{"compound": "monoclinic ThMoTe₂O₉", "space_group": "#15", "method": "r2SCAN meta-GGA", "ΔHf [eV per atom]": -2.1}
{"compound": "tetragonal AgCuZnGeTe₄", "space_group": "#82", "method": "r2SCAN meta-GGA", "ΔHf [eV per atom]": -0.2}
{"compound": "LaNi4Ga", "space_group": "P-6m2", "method": "r2SCAN meta-GGA", "ΔHf [eV per atom]": -0.4}
{"compound": "tetragonal PdCu₃Au₄", "space_group": "#123", "method": "r2SCAN meta-GGA", "ΔHf [eV per atom]": -0.1}
{"compound": "hexagonal LaMgGa", "space_group": "#189", "method": "r²SCAN+rVV10", "ΔHf [eV per atom]": -0.5}
{"compound": "orthorhombic CdGaSbS", "space_group": "#31", "method": "r²SCAN+rVV10", "ΔHf [eV per atom]": -0.5}
{"compound": "orthorhombic CaPdSn₂", "space_group": "#63", "method": "r2SCAN meta-GGA", "ΔHf [eV per atom]": -0.7}
{"compound": "orthorhombic HfV₂O₆", "space_group": "#60", "method": "HSE06 hybrid DFT", "ΔHf [eV per atom]": -2.9}
{"compound": "monoclinic MgZr₄Co₂In₄", "space_group": "#10", "system": "NSP calculation", "method": "r2SCAN meta-GGA", "ΔHf [eV per atom]": -0.3}
{"compound": "RuAsTe", "space_group": "P21/c", "method": "r2SCAN meta-GGA", "ΔHf [eV per atom]": -0.3}
{"compound": "rhombohedral Sr₆YAl(BO₃)₆", "space_group": "#148", "method": "r2SCAN meta-GGA", "ΔHf [eV per atom]": -3.1}
{"compound": "monoclinic PbTi₃O₇", "space_group": "#11", "method": "HSE06 hybrid DFT", "ΔHf [eV per atom]": -2.8}
{"compound": "Cu2CdGeTe2Se2", "space_group": "C2", "method": "r2SCAN meta-GGA", "ΔHf [eV per atom]": -0.3}
{"compound": "cubic Mg₃InN", "space_group": "#221", "method": "r2SCAN meta-GGA", "ΔHf [eV per atom]": -0.4}
{"compound": "orthorhombic ScSbTe", "space_group": "#62", "method": "r²SCAN+rVV10", "ΔHf [eV per atom]": -1.0}
{"compound": "3R-Y₂Ni₇", "method": "r2SCAN meta-GGA", "ΔHf [eV per atom]": -0.3}